DFT results

At the LDA level, a nanosheet of CrSnTe3 shows a maximum spin magnetic moment on a single atom of 3.436 Bohr magnetons.
According to PBE+U, Mn2O7Rb2Sb2 (Imm2, orthorhombic) has a maximum spin magnetic moment on a single atom of 3.940 Bohr magnetons.
According to HSEsol, Cu2F3 (R-3c, rhombohedral) has a maximum spin magnetic moment on a single atom of 0.423 Bohr magnetons.
At the PBE+D3(BJ) level, Mo2ReS6 (P3m1, trigonal) (external pressure of 2 GPa) (remark: doubtful) shows a maximum spin magnetic moment on a single atom of 0.184 Bohr magnetons.